First-principles data

Q: What does SevenNet-0 (machine-learned potential) give for a neutral O interstitial in La2I3Br3 in P3 (24-atom cell, from the pure elements)?
A: The defect formation energy is -1.46 eV.

Q: What does DFT-PBE give for a neutral indium monovacancy (next to 1 N) in In3AlNP3 in No. 38 (relative to the pure elements, supercell of 32 atoms)?
A: The defect formation energy is 3.93 eV.

Q: What does DFT-PBEsol give for the (11-20) surface of In2PAs in R-3m (5.9 Å film)?
A: The density of states within about 0.2 eV of the Fermi level is 0.771 states/eV per atom.

Q: What does DFT-PBE give for a nanosheet of Al6TeSe3S2 (remark: doubtful)?
A: The ionization energy is 5.84 eV.

Q: What does DFT-PBE give for a neutral niobium monovacancy in lacunar spinel GaNb4Se8 (26-site supercell)?
A: The mean outward shift of the defect site's first shell of neighbours is 0.003 Å and the largest shift of a host atom is 0.152 Å.

Task: estimate the MS2 result for Ge2N2O(010) surface in No. 36 (slab thickness = 11.7 Å).
Answer: theoretical band gap 1.95 eV

Task: estimate the PET-OMAD-S+D3(BJ) (machine-learned potential) result for ordered BiSbS1.5Te1.5 in No. 8.
Answer: energy of formation -0.26 eV/atom

Q: What does DFT-PBEsol give for substitutional nitrogen on the carbon site (site 3 of 8) in ordered Sn0.125Si0.875C in No. 8 (site fraction 1/16)?
A: The theoretical widest gap near the Fermi level is 0.885 eV and the theoretical gap between filled and empty levels is 0.000 eV.

Task: estimate the DFT-PBE result for AgCuCl2(11-20) surface in No. 156 (slab thickness = 3.9 Å).
Answer: mean distance to the nearest neighbour 2.279 Å, distance between the film's outermost nuclei 2.652 Å and shortest distance between two atoms 2.204 Å

Q: What does RPBE give for ordered Hf0.5Ti0.5O2(100) surface in No. 12 (slab thickness = 5.0 Å)?
A: The ionization energy is 5.57 eV.

Q: What does DFT-PBE give for substitutional silicon on the gallium site (next to 3 As and 1 Sb) in ordered GaAs0.5Sb0.5 in No. 156 (site fraction 1/18) (remark: doubtful)?
A: The substitution energy is 1.24 eV.

Q: What does DFT-HSE06 give for a nanosheet of Sb2SeTe2 in No. 160 (1 ML) (remark: doubtful)?
A: The ionization energy is 5.64 eV.